According to DFT-r2SCAN, a neutral Al monovacancy (next to 6 Al and 6 Ga) in Ga2Al3 [R-3m] (65-site supercell, μ_Al at the Al-rich limit) has a formation enthalpy of 0.09 eV.
According to DFT-r2SCAN, a neutral Zr monovacancy (site 3 of 3) in ZrTaC2 [P3m1] (36 atoms per supercell) has a mean radial displacement of the defect's first coordination shell (positive outward) of 0.107 Å and a largest host-atom relaxation distance of 0.116 Å.
At the DFT-r2SCAN level, neutral Li in an interstitial position in TiHf2NbO8 [Cmmm] (24 atoms per supercell) shows a calculated ε(lowest unoccupied) − ε(highest occupied) of 0.000 eV.
According to DFT-r2SCAN, CuAgB2F10 [P4] (remark: doubtful) has a D(E) averaged from about 0.4 eV below to about 0.4 eV above EF of 0.079 states/eV per atom and a maximum atom-resolved spin moment of 0.815 μ_B.
At the SevenNet-0+D3(BJ) (machine-learned potential) level, a neutral S monovacancy (site 4 of 5) in Hf2Ti2S5Se3 [Pm] (pure-element reservoirs, 24-atom supercell) shows a formation enthalpy of 2.97 eV.
Experiment gives KHO (crII) a formation enthalpy of -424.58 kJ/mol (298.15 K). At the r2SCAN+rVV10 level, KHO [P21/c] shows an enthalpy of formation of -1.48 eV/atom.
At the DFT-HSE06 level, the (10-10) surface of Rb2NaIrBr6 [P-3m1] (19.1 Å film) shows an ionization potential of 5.84 eV.
According to DFT-HSE06, calcium aluminum silicon nitride [P21] has an average electron effective mass of 1.02 m0.
At the EAM (force field) level, Ni8CuAg5 [Amm2] shows a S-wave velocity of the polycrystalline material of 1.965 km/s and a ΘD (elastic) of 275.5 K.
According to DFT-r2SCAN, the (010) TiRu6Al5 surface [Cmmm] (19.0 Å thick film) has a D(E) averaged from about 0.2 eV below to about 0.2 eV above EF of 0.761 states/eV per atom.
At the DFT-r2SCAN level, Ta-site Pd in ditantalum pentoxide [Cmmm] (8.33% Pd-doped) shows a lattice parameter along the a axis of 3.850 Å, a lattice parameter b of 12.97 Å, a lattice parameter c of 3.851 Å, an average of the 6 shortest interatomic distances from the doping site of 1.966 Å and a volume change per atom of -0.355 %.
At the DFT-PBEsol level, a neutral native Sr interstitial in SrCaGa4O8 [Imm2] (28 atoms per supercell) shows a calculated max. energy gap near EF of 2.511 eV and a calculated ε(lowest unoccupied) − ε(highest occupied) of 2.511 eV.